Computed values

HSE run on Rb2CaCdF6 (space group Fm-3m) finished: calculated direct gap E_g,dir = 7.612 eV
r2SCAN+rVV10 run on CoGe2I6 (space group C2/m, No. 12) finished: conduction-band effective mass = 4.65 mₑ
r²SCAN run on ZrTi7C2N2 (space group Imm2, No. 44) finished: heat of formation = -1.1 eV/atom
HSE run on MgLi2SiSe4 (space group Pmn21, No. 31) finished: calculated direct gap E_g,dir = 3.490 eV, polycrystalline shear modulus in the Voigt-Reuss-Hill approximation = 15.58 GPa, Hill-averaged Young's modulus = 40.86 GPa, Hill-averaged Poisson ratio = 0.312, longitudinal acoustic velocity (polycrystalline average) = 4.118 km/s, isotropic aggregate V_S = 2.154 km/s